Simulation summary

Formula; Symmetry; Functional; Result
CaGaRh2Si; I4mm, #107; DFT (r2SCAN); "imaginary part of the dielectric constant due to interband transitions at 0.5 eV 37; imaginary part of the dielectric constant due to interband transitions at 0.75 eV 23; imaginary part of the dielectric constant due to interband transitions at 1 eV 14; imaginary part of the dielectric constant due to interband transitions at 1.25 eV 15; imaginary part of the dielectric constant due to interband transitions at 1.5 eV 23; imaginary part of the dielectric constant due to interband transitions at 2 eV 17"
LaPtCuSn2; I-4m2; DFT (r2SCAN); "imaginary part of the dielectric constant due to interband transitions at 0.5 eV 28; imaginary part of the dielectric constant due to interband transitions at 0.75 eV 27; imaginary part of the dielectric constant due to interband transitions at 1 eV 18; imaginary part of the dielectric constant due to interband transitions at 1.25 eV 12; imaginary part of the dielectric constant due to interband transitions at 1.5 eV 15; imaginary part of the dielectric constant due to interband transitions at 2 eV 15"
RuY2Zn16; R3m, #160; DFT (r2SCAN); "imaginary part of the dielectric constant due to interband transitions at 0.5 eV 113; imaginary part of the dielectric constant due to interband transitions at 0.75 eV 71; imaginary part of the dielectric constant due to interband transitions at 1 eV 55; imaginary part of the dielectric constant due to interband transitions at 1.25 eV 39; imaginary part of the dielectric constant due to interband transitions at 1.5 eV 30; imaginary part of the dielectric constant due to interband transitions at 2 eV 22"
InPt2ScSr; I-4m2, #119; DFT (r2SCAN); "imaginary part of the dielectric constant due to interband transitions at 3 eV 12; imaginary part of the dielectric constant due to interband transitions at 5 eV 6.3"
Se2SnTe3Y6; C2/m, #12; r²SCAN+rVV10; "imaginary part of the dielectric constant due to interband transitions at 0.5 eV 23; imaginary part of the dielectric constant due to interband transitions at 0.75 eV 9.0; imaginary part of the dielectric constant due to interband transitions at 1 eV 16; imaginary part of the dielectric constant due to interband transitions at 1.25 eV 7.9; imaginary part of the dielectric constant due to interband transitions at 1.5 eV 5.2; imaginary part of the dielectric constant due to interband transitions at 2 eV 6.3"
AgBa2Sn7; P-4m2, #115; DFT (r2SCAN); "imaginary part of the dielectric constant due to interband transitions at 0.5 eV 31; imaginary part of the dielectric constant due to interband transitions at 0.75 eV 26; imaginary part of the dielectric constant due to interband transitions at 1 eV 26; imaginary part of the dielectric constant due to interband transitions at 1.25 eV 31; imaginary part of the dielectric constant due to interband transitions at 1.5 eV 28; imaginary part of the dielectric constant due to interband transitions at 2 eV 22"
AgInMg2; P4/mmm, #123; DFT (r2SCAN); "imaginary part of the dielectric constant due to interband transitions at 3 eV 6.4; imaginary part of the dielectric constant due to interband transitions at 5 eV 1.7"
CaCuSi3Y; Fmmm, #69; DFT (r2SCAN); "imaginary part of the dielectric constant due to interband transitions at 0.5 eV 26; imaginary part of the dielectric constant due to interband transitions at 0.75 eV 17; imaginary part of the dielectric constant due to interband transitions at 1 eV 13; imaginary part of the dielectric constant due to interband transitions at 1.25 eV 9.7; imaginary part of the dielectric constant due to interband transitions at 1.5 eV 14; imaginary part of the dielectric constant due to interband transitions at 2 eV 17"
C2Hf4InSn; P-6m2, #187; DFT (r2SCAN); "imaginary part of the dielectric constant due to interband transitions at 0.5 eV 31; imaginary part of the dielectric constant due to interband transitions at 0.75 eV 25; imaginary part of the dielectric constant due to interband transitions at 1 eV 28; imaginary part of the dielectric constant due to interband transitions at 1.25 eV 29; imaginary part of the dielectric constant due to interband transitions at 1.5 eV 23; imaginary part of the dielectric constant due to interband transitions at 2 eV 15"
RhSi3Y; I4mm, #107; DFT (r2SCAN); "imaginary part of the dielectric constant due to interband transitions at 0.5 eV 30; imaginary part of the dielectric constant due to interband transitions at 0.75 eV 39; imaginary part of the dielectric constant due to interband transitions at 1 eV 31; imaginary part of the dielectric constant due to interband transitions at 1.25 eV 28; imaginary part of the dielectric constant due to interband transitions at 1.5 eV 34; imaginary part of the dielectric constant due to interband transitions at 2 eV 23"
PtS2V; P63/mmc, #194; DFT (r2SCAN); "imaginary part of the dielectric constant due to interband transitions at 3 eV 11; imaginary part of the dielectric constant due to interband transitions at 5 eV 13"
Mn2Si2Th; I4/mmm, #139; DFT (r2SCAN); "imaginary part of the dielectric constant due to interband transitions at 0.5 eV 43; imaginary part of the dielectric constant due to interband transitions at 0.75 eV 37; imaginary part of the dielectric constant due to interband transitions at 1 eV 23; imaginary part of the dielectric constant due to interband transitions at 1.25 eV 23; imaginary part of the dielectric constant due to interband transitions at 1.5 eV 25; imaginary part of the dielectric constant due to interband transitions at 2 eV 23"
AuGaNb; P21/m, #11; DFT (r2SCAN); "imaginary part of the dielectric constant due to interband transitions at 0.5 eV 32; imaginary part of the dielectric constant due to interband transitions at 0.75 eV 24; imaginary part of the dielectric constant due to interband transitions at 1 eV 22; imaginary part of the dielectric constant due to interband transitions at 1.25 eV 23; imaginary part of the dielectric constant due to interband transitions at 1.5 eV 25; imaginary part of the dielectric constant due to interband transitions at 2 eV 24"
CuNi3Zn2; P4/mmm, #123; DFT (r2SCAN); "imaginary part of the dielectric constant due to interband transitions at 3 eV 7.6; imaginary part of the dielectric constant due to interband transitions at 5 eV 9.0"
Cu2In9La3; Immm, #71; DFT (r2SCAN); "imaginary part of the dielectric constant due to interband transitions at 0.5 eV 61; imaginary part of the dielectric constant due to interband transitions at 0.75 eV 44; imaginary part of the dielectric constant due to interband transitions at 1 eV 38; imaginary part of the dielectric constant due to interband transitions at 1.25 eV 34; imaginary part of the dielectric constant due to interband transitions at 1.5 eV 34; imaginary part of the dielectric constant due to interband transitions at 2 eV 23"
ordered YTe0.75Se0.25; Cmmm, #65; r²SCAN+rVV10; "imaginary part of the dielectric constant due to interband transitions at 0.5 eV 25; imaginary part of the dielectric constant due to interband transitions at 0.75 eV 30; imaginary part of the dielectric constant due to interband transitions at 1 eV 29; imaginary part of the dielectric constant due to interband transitions at 1.25 eV 16; imaginary part of the dielectric constant due to interband transitions at 1.5 eV 11; imaginary part of the dielectric constant due to interband transitions at 2 eV 6.1"
Ir2LaMg3PdY2; Amm2, #38; DFT (r2SCAN); "imaginary part of the dielectric constant due to interband transitions at 3 eV 13; imaginary part of the dielectric constant due to interband transitions at 5 eV 5.8"
Cu2Ga3Y; P6/mmm, #191; DFT (r2SCAN); "imaginary part of the dielectric constant due to interband transitions at 3 eV 16; imaginary part of the dielectric constant due to interband transitions at 5 eV 9.1"
HfCuGaGe; P4/nmm; DFT (r2SCAN); "imaginary part of the dielectric constant due to interband transitions at 0.5 eV 59; imaginary part of the dielectric constant due to interband transitions at 0.75 eV 48; imaginary part of the dielectric constant due to interband transitions at 1 eV 26; imaginary part of the dielectric constant due to interband transitions at 1.25 eV 17; imaginary part of the dielectric constant due to interband transitions at 1.5 eV 18; imaginary part of the dielectric constant due to interband transitions at 2 eV 13"
GaNi6Zn; P4/mmm, #123; DFT (r2SCAN); "imaginary part of the dielectric constant due to interband transitions at 0.5 eV 38; imaginary part of the dielectric constant due to interband transitions at 0.75 eV 66; imaginary part of the dielectric constant due to interband transitions at 1 eV 64; imaginary part of the dielectric constant due to interband transitions at 1.25 eV 44; imaginary part of the dielectric constant due to interband transitions at 1.5 eV 37; imaginary part of the dielectric constant due to interband transitions at 2 eV 22"
YbZn2; Imma, #74; DFT (r2SCAN); "imaginary part of the dielectric constant due to interband transitions at 3 eV 7.2; imaginary part of the dielectric constant due to interband transitions at 5 eV 5.5"
AgSe4; P21/c, #14; r²SCAN+rVV10; "imaginary part of the dielectric constant due to interband transitions at 0.5 eV 25; imaginary part of the dielectric constant due to interband transitions at 0.75 eV 39; imaginary part of the dielectric constant due to interband transitions at 1 eV 25; imaginary part of the dielectric constant due to interband transitions at 1.25 eV 16; imaginary part of the dielectric constant due to interband transitions at 1.5 eV 16; imaginary part of the dielectric constant due to interband transitions at 2 eV 11"
B8Fe3Nb7; P6/mmm, #191; DFT (r2SCAN); "imaginary part of the dielectric constant due to interband transitions at 0.5 eV 61; imaginary part of the dielectric constant due to interband transitions at 0.75 eV 48; imaginary part of the dielectric constant due to interband transitions at 1 eV 43; imaginary part of the dielectric constant due to interband transitions at 1.25 eV 37; imaginary part of the dielectric constant due to interband transitions at 1.5 eV 33; imaginary part of the dielectric constant due to interband transitions at 2 eV 22"
SrPd2In2; I4/mmm; DFT (r2SCAN); "imaginary part of the dielectric constant due to interband transitions at 0.5 eV 65; imaginary part of the dielectric constant due to interband transitions at 0.75 eV 65; imaginary part of the dielectric constant due to interband transitions at 1 eV 35; imaginary part of the dielectric constant due to interband transitions at 1.25 eV 22; imaginary part of the dielectric constant due to interband transitions at 1.5 eV 17; imaginary part of the dielectric constant due to interband transitions at 2 eV 6.7"
PtGaSn; F-43m; DFT (r2SCAN); "imaginary part of the dielectric constant due to interband transitions at 0.5 eV 33; imaginary part of the dielectric constant due to interband transitions at 0.75 eV 22; imaginary part of the dielectric constant due to interband transitions at 1 eV 17; imaginary part of the dielectric constant due to interband transitions at 1.25 eV 15; imaginary part of the dielectric constant due to interband transitions at 1.5 eV 14; imaginary part of the dielectric constant due to interband transitions at 2 eV 12"
Ca2LaS4Y; P2/m, #10; DFT (r2SCAN); "imaginary part of the dielectric constant due to interband transitions at 3 eV 0.86; imaginary part of the dielectric constant due to interband transitions at 5 eV 3.2"
PdScZr; P4mm, #99; DFT (r2SCAN); "imaginary part of the dielectric constant due to interband transitions at 0.5 eV 81; imaginary part of the dielectric constant due to interband transitions at 0.75 eV 51; imaginary part of the dielectric constant due to interband transitions at 1 eV 38; imaginary part of the dielectric constant due to interband transitions at 1.25 eV 31; imaginary part of the dielectric constant due to interband transitions at 1.5 eV 28; imaginary part of the dielectric constant due to interband transitions at 2 eV 16"
Fe2MnNSn; P4/mmm, #123; DFT (r2SCAN); "imaginary part of the dielectric constant due to interband transitions at 3 eV 13; imaginary part of the dielectric constant due to interband transitions at 5 eV 8.3"
ordered Hg0.75Zn0.25Se; I-42m, #121; r²SCAN+rVV10; "imaginary part of the dielectric constant due to interband transitions at 0.5 eV 3.3; imaginary part of the dielectric constant due to interband transitions at 0.75 eV 3.1; imaginary part of the dielectric constant due to interband transitions at 1 eV 3.0; imaginary part of the dielectric constant due to interband transitions at 1.25 eV 3.1; imaginary part of the dielectric constant due to interband transitions at 1.5 eV 3.2; imaginary part of the dielectric constant due to interband transitions at 2 eV 4.0"
Ni2PtTa; Cmcm, #63; DFT (r2SCAN); "imaginary part of the dielectric constant due to interband transitions at 0.5 eV 18; imaginary part of the dielectric constant due to interband transitions at 0.75 eV 25; imaginary part of the dielectric constant due to interband transitions at 1 eV 28; imaginary part of the dielectric constant due to interband transitions at 1.25 eV 43; imaginary part of the dielectric constant due to interband transitions at 1.5 eV 38; imaginary part of the dielectric constant due to interband transitions at 2 eV 32"
half-Heusler CuMgSn; -; DFT (r2SCAN); "imaginary part of the dielectric constant due to interband transitions at 0.5 eV 35; imaginary part of the dielectric constant due to interband transitions at 0.75 eV 19; imaginary part of the dielectric constant due to interband transitions at 1 eV 6.5; imaginary part of the dielectric constant due to interband transitions at 1.25 eV 3.3; imaginary part of the dielectric constant due to interband transitions at 1.5 eV 2.0; imaginary part of the dielectric constant due to interband transitions at 2 eV 1.0"
LaOSbTe2; P4/nmm, #129; r²SCAN+rVV10; "imaginary part of the dielectric constant due to interband transitions at 3 eV 7.5; imaginary part of the dielectric constant due to interband transitions at 5 eV 6.0"